Computed values

With optB88-vdW on rev-vdW-DF2 geometries, we obtain for an ordered monolayer of the phosphonic acid C2H7O3P (R-PO(OH)2 → RPO3H* + ½ H2, R = ethyl) on unmodified copper (100) (5.26 molecules per nm², 2 per cell) (remark: this kind of calculation missed its lab check; such changes were mostly too negative; noisy by about 0.05 eV; a proton has passed between the heads, so the equation gives their average form) a change in work function on coating of -0.85 eV.